According to a photovoltaic cell's simulation (drift-diffusion, with HSE06's gap and AMSET on r2SCAN's bands), Cd1 Cu2 Ge3 S8 (space group P4̄) (light: sun, lifetime: 1, gap: HSE06, bands: semilocal) has a cell efficiency in sunlight of 10.9 %, an open-circuit voltage in sunlight of 1.51 V, a short-circuit current per watt in sunlight of 85 mA/W and a fill factor in sunlight of 85 %.